Simulation summary

Hf2MoSb [P4/mmm] by r²SCAN -> absorption cross section per particle volume (C$_{abs}$/V) for a small sphere immersed in water, 400 to 700 nm 10 μm²/μm³, absorption cross section per particle volume (C$_{abs}$/V) for a small sphere immersed in water, 700 to 1350 nm 4.8 μm²/μm³
CaMg$_{3}$Au$_{4}$ [No. 123] by r²SCAN -> absorption cross section per particle volume (C$_{abs}$/V) for a small sphere immersed in water, 400 to 700 nm 13 μm²/μm³, absorption cross section per particle volume (C$_{abs}$/V) for a small sphere immersed in water, 700 to 1350 nm 2.2 μm²/μm³
Sc$_{2}$IrIn$_{8}$ [No. 123] by r²SCAN -> absorption cross section per particle volume (C$_{abs}$/V) for a small sphere immersed in water, 400 to 700 nm 13 μm²/μm³, absorption cross section per particle volume (C$_{abs}$/V) for a small sphere immersed in water, 700 to 1350 nm 4.0 μm²/μm³
NaMn$_{7}$O$_{12}$ [No. 204] by r2SCAN+U -> absorption cross section per particle volume (C$_{abs}$/V) for a small sphere immersed in water, 400 to 700 nm 11 μm²/μm³, absorption cross section per particle volume (C$_{abs}$/V) for a small sphere immersed in water, 700 to 1350 nm 13 μm²/μm³
Pd$_{4}$Au$_{3}$Al$_{2}$ [No. 12] by r²SCAN -> absorption cross section per particle volume (C$_{abs}$/V) for a small sphere immersed in water, 400 to 700 nm 24 μm²/μm³, absorption cross section per particle volume (C$_{abs}$/V) for a small sphere immersed in water, 700 to 1350 nm 4.8 μm²/μm³
CaLa$_{2}$GeN [No. 123] by r²SCAN -> absorption cross section per particle volume (C$_{abs}$/V) for a small sphere immersed in water, 400 to 700 nm 13 μm²/μm³, absorption cross section per particle volume (C$_{abs}$/V) for a small sphere immersed in water, 700 to 1350 nm 9.0 μm²/μm³
Sr$_{2}$AgAl$_{4}$Si$_{3}$ [No. 115] by r²SCAN -> absorption cross section per particle volume (C$_{abs}$/V) for a small sphere immersed in water, 400 to 700 nm 13 μm²/μm³, absorption cross section per particle volume (C$_{abs}$/V) for a small sphere immersed in water, 700 to 1350 nm 4.8 μm²/μm³
ScZrPd [No. 63] by r²SCAN -> absorption cross section per particle volume (C$_{abs}$/V) for a small sphere immersed in water, 400 to 700 nm 18 μm²/μm³, absorption cross section per particle volume (C$_{abs}$/V) for a small sphere immersed in water, 700 to 1350 nm 4.5 μm²/μm³